Calculated properties

crystal & symmetry & case & theory & remark & result & observed \\
\hline
Mg3WN4 & I-43m & - & HSE06 & - & calculated band gap 2.41 eV & - \\
CaIrAl2 & Cmcm & - & r²SCAN & - & magnetic moment 0.00 μB/atom & - \\
Ti15TeO32 & Cm & - & r²SCAN & - & volume 10.6 Å³/atom & - \\
TiSb2 & Pnma & (101) surface & r2SCAN+rVV10 & - & work function Φ 4.33 eV & - \\
Li8Ga & I4/mmm & (100) surface & r²SCAN & - & surface energy σ 0.53 J/m^2 & - \\
Cs2La2S3 & R-3m & - & rev-vdW-DF2 & - & exfoliation energy normalised by in-plane area 18.1 meV Å⁻² & - \\
SnNbO4 & Cmmm & (201) surface & r2SCAN+rVV10 & perhaps lowered by a distortion & surface energy σ 0.51 J/m^2 & - \\
Tl2Ti2O5 & C2/m & - & r2SCAN+U+rVV10 & - & heat of formation -2.43 eV/atom & - \\
PbNb2S4 & R-3m & (0001) surface & r2SCAN+rVV10 & - & surface energy σ 0.22 J/m^2 & - \\
BiP7 & P2_13 & - & r²SCAN & - & volume 29.2 Å³/atom & - \\
Be2BPN4 & I-42m & - & r²SCAN & - & heat of formation -1.15 eV/atom & - \\
MnGe & P63/mmc & (10-12) surface, slab: large & r²SCAN & - & adsorption energy E_ads of O at the r2SCAN level -0.16 eV & - \\
Lu2Ni2I & P6_3/mmc & - & r²SCAN & - & modulus of rigidity (G) 24 GPa; elastic modulus 63 GPa & - \\
Ba4Fe3Cr(SO4)8 & P-1 & - & r2SCAN+U & the magnetic order is undecided & highest magnetic moment on any atom 3.49 μ_B; magnetic polarization J 0.00 T; E(lowest non-FM order) − E(FM) -1 meV per magnetic atom & - \\
ThHfO4 & P2/c & - & r²SCAN & - & heat of formation -3.97 eV/atom & - \\
AcIrSe3 & Pnma & - & r2SCAN+rVV10 & - & magnetic moment 0.00 μB/atom & - \\
LiMg6V6O13 & R-3 & - & r²SCAN & - & volumetric mass density 4.51 g/cm3; cohesive energy 5.57 eV/atom & - \\
Rh9As8 & Fm-3m & (111) surface & r2SCAN+rVV10 & - & work function Φ 4.68 eV & - \\
ScInO3 & R3c & neutral vacant oxygen site, O-rich growth conditions & r²SCAN & - & defect formation energy 4.95 eV & - \\
MgFe2O3 & C2/c & - & r2SCAN+U & - & modulus of rigidity (G) 79 GPa; elastic modulus 205 GPa & - \\
BeS & Pnma & - & rev-vdW-DF2 & - & volumetric mass density 2.22 g/cm3; signed distance to the hull of all other phases (positive above) 125 meV per atom & BeS (ZnS type, F-43m): density = 2.36 g/cm³ \\
Sc16Ge11Bi & P-4 & - & r²SCAN & - & magnetic moment 0.00 μB/atom & - \\
Ge23WN32 & R-3m & - & r²SCAN & - & modulus of rigidity (G) 160 GPa; elastic modulus 394 GPa & - \\
NaLiNb2Te4 & C2/m & (001) surface & r2SCAN+rVV10 & - & work function Φ 2.13 eV & - \\